Formula	System	Theory	Remark	ΔE‡_rev (adsorbed products) [eV]
Si(001)-(2×1)-H surface with SB steps (rebonded)	reaction BH3(g) + H* → BH2* + H2(g) (exchange with a surface group; the two bonds swap partners) at a surface Si atom that is rebonded to a step, cell cross-section 4.73 nm² parallel to the surface	HSE06-D3(BJ)//r²SCAN+rVV10	not checked against measurements; a higher saddle may lie on the way; other bonds change too; the saddle covers only a later part of the step	0.70